Crystal  Symmetry  Case  Theory  Result
layered LiNiO2  R-3m  under biaxial strain of +0.75% in the (0001) plane  PBE  strain normal to the (0001) plane -0.488 %
RuZr2N3  P-3m1  -  PBE  volume 11 Å³ per atom
Ni5Au3  I4/mmm  -1% biaxial strain in the (110) plane  LDA  density of states within about 0.2 eV of the Fermi level 1.575 states/eV per atom; spin polarisation near the Fermi level -68.98 %; largest spin moment on one atom 0.525 μB
Mn3CoN  R3m  -  PBEsol  density of states within about 0.2 eV of the Fermi level 1.494 states/eV per atom; spin polarisation near the Fermi level 14.26 %; largest spin moment on one atom 1.338 μB